PBE gives the cubic Pt4BaRb (110) surface (F-43m) a work function of 2.81 eV. r2SCAN+rVV10 predicts that the half-Heusler GaLiSi (110) surface has a work function of 3.63 eV. r2SCAN+rVV10 predicts that the rock-salt lanthanum antimonide (100) surface has a work function of 3.92 eV. r²SCAN predicts that the monoclinic RhLaGe (100) surface (P21/c) has a work function of 2.89 eV. r²SCAN predicts that the hexagonal ordered Ba0.5Sr0.5Cu2 (10-12) surface (P6/mmm) has a work function of 2.81 eV. r²SCAN predicts that the cubic ZnPdLa2 (331) surface (Fm-3m) has a work function of 2.70 eV. PBE gives the hexagonal PtBaLi (10-11) surface (P63/mmc) a work function of 2.55 eV. r²SCAN gives the orthorhombic ScYGe2 (001) surface (Pmmn) a work function of 2.52 eV. PBE gives the (111) surface of La2AgAu (Fm-3m) a work function of 2.82 eV. r2SCAN+rVV10 gives the alpha-thorium dicarbide (10-1) surface a work function of 2.32 eV. As measured, ThC2 (C2/c) has a work function of 3.5 eV (Richardson constant about 550 A/cm2K2). r2SCAN+rVV10 predicts that a (110)-oriented surface of tetragonal TaAs (tantalum arsenide) (I41md) has a work function of 4.19 eV. r2SCAN+rVV10 predicts that the cubic ScY3H (110) surface (Pm-3m) has a work function of 3.13 eV. r2SCAN+rVV10 gives the tetragonal CuNiH (110) surface (P4/mmm) (non-spin-polarized) a work function of 4.68 eV. r2SCAN+rVV10 predicts that the (111) surface of LiZrGa2 (P4/mmm) has a work function of 3.80 eV. r²SCAN gives the L10 ZnPd (211) surface a work function of 4.45 eV. r²SCAN predicts that the rhombohedral Be2IrSr (10-17) surface (R-3m) has a work function of 2.91 eV. r2SCAN+rVV10 predicts that the (111) surface of VW (Cmmm) has a work function of 4.96 eV. r²SCAN predicts that the tetragonal PdBaH2 (112) surface (P4/mmm) has a work function of 2.35 eV. r2SCAN+rVV10 gives the tetragonal Th2BiN2 (101) surface (I4/mmm) a work function of 3.96 eV. r²SCAN gives the hexagonal Au2Th (0001) surface (P6/mmm) a work function of 3.96 eV. r2SCAN+rVV10 predicts that the orthorhombic Rh3La3Ge2Si (001) surface (Pmmn) has a work function of 2.46 eV. r²SCAN gives the rhombohedral Cu3LaBa (0001) surface (R-3m) a work function of 2.64 eV. r²SCAN predicts that the (110) surface of TiAs2 (Pnnm) has a work function of 4.75 eV. r²SCAN predicts that the cubic PtRaP (100) surface (P213) has a work function of 2.45 eV. r²SCAN predicts that the (112) surface of WFeP (Pnma) has a work function of 4.69 eV. r²SCAN gives the tetragonal PdMgBa (001) surface (P4/nmm) a work function of 2.15 eV. r²SCAN gives the (101) surface of LaNiGe (Pnma) (no spin) a work function of 2.31 eV. PBE predicts that the rock-salt lanthanum monoxide (100) surface has a work function of 2.19 eV. r²SCAN predicts that the rhombohedral AlGa4Cu3 (10-14) surface (R-3m) has a work function of 4.34 eV. PBE predicts that the tetragonal CoY2 (100) surface (I4/mcm) (non-spin-polarized) has a work function of 2.72 eV. r2SCAN+rVV10 predicts that the (021) surface of NaPd3H2 (Cmmm) has a work function of 3.80 eV. r²SCAN predicts that the cubic BiPd2Y (110) surface (Fm-3m) has a work function of 3.74 eV.